First-principles data

PBEsol+U run on MnGeO4 [Cmmm], (001)-plane biaxial strain: +2% finished: total magnetic moment per atom = 0.0 μ_B/atom
DFT-r2SCAN run on La2Mn2GeO9 [C2/m] finished: total magnetic moment per atom = 0.4 μ_B/atom
DFT (LDA) run on Fe2Ni [P-3m1], (0001)-plane biaxial strain: -2.4% finished: total magnetic moment per atom = 2.0 μ_B/atom
DFT-PBEsol run on KCoF3 [P4/mmm], -3% axial strain along [100] at fixed cross-section finished: total magnetic moment per atom = 0.0 μ_B/atom
DFT-PBEsol run on PbRuO3 [Pm-3m], under 5 GPa pressure finished: total magnetic moment per atom = 0.2 μ_B/atom
DFT-PBE run on Sr2RhO4 [I4/mmm] finished: total magnetic moment per atom = 0.1 μ_B/atom
DFT-r2SCAN run on FeNi3B4 [Cm] finished: total magnetic moment per atom = 0.2 μ_B/atom
DFT-PBEsol run on Zr3Co3Ge2Si [P-6] finished: total magnetic moment per atom = 0.1 μ_B/atom
DFT (LDA) run on NbVSe4 [Cmmm] (remark: not the ground state) finished: total magnetic moment per atom = 0.2 μ_B/atom
rVV10 run on MnMgCl2Br2 [C2/m] finished: total magnetic moment per atom = 0.8 μ_B/atom
DFT-PBEsol run on MnSiN2 [Pna21], (010)-plane biaxial strain: -1% finished: total magnetic moment per atom = 0.0 μ_B/atom
DFT-PBEsol run on antiperovskite MgCCo3, ferromagnetic configuration finished: total magnetic moment per atom = 0.2 μ_B/atom
PBE+U run on CsMnI3 [P63/mmc], (0001)-plane biaxial strain: -3.6% finished: total magnetic moment per atom = 0.0 μ_B/atom
vdW-DF-cx run on Tl2Pb2FeO6 [I4/mmm] finished: total magnetic moment per atom = 0.3 μ_B/atom
DFT-r2SCAN run on Ca2HfVO6 [P4/mmm] (remark: doubtful) finished: total magnetic moment per atom = 0.1 μ_B/atom
DFT-PBEsol run on CsNiCl3 [R-3m] (remark: doubtful) finished: total magnetic moment per atom = 0.2 μ_B/atom
DFT-PBE run on Ti6PtPd [P4/mmm] finished: total magnetic moment per atom = 0.2 μ_B/atom
DFT-r2SCAN run on WReS4 [P-6m2], under 4.5 GPa pressure finished: total magnetic moment per atom = 0.0 μ_B/atom
DFT-PBE run on MgMnSe2 [P-3m1] (remark: not the ground state) finished: total magnetic moment per atom = 1.2 μ_B/atom
DFT-PBE run on Zr3CrN4 [Pm-3m] finished: total magnetic moment per atom = 0.4 μ_B/atom
DFT-PBE run on TaVO4 [Cmmm], opposite spins on successive (010) layers finished: total magnetic moment per atom = 0.0 μ_B/atom
DFT-PBE run on VSnS4 [P-3m1] finished: total magnetic moment per atom = 0.2 μ_B/atom
MS2 run on FeRu [R-3m] (remark: not the ground state) finished: total magnetic moment per atom = 1.0 μ_B/atom
WC run on WFe2Al [Fm-3m] (remark: not the ground state) finished: total magnetic moment per atom = 0.2 μ_B/atom